- triclinic VSeSN3Cl2 (P-1): r2SCAN (remark: doubtful: it includes the strain energy of another functional's geometry) energy of mixing from VS2N3Cl2 and VSe2N3Cl2 in the P-1 structure -15.76 meV/atom
- V2Se3SN6Cl4 (P1): optB88-vdW (remark: doubtful: it includes the strain energy of another functional's geometry) energy of mixing from VS2N3Cl2 and VSe2N3Cl2 in the P-1 structure -8.596 meV/atom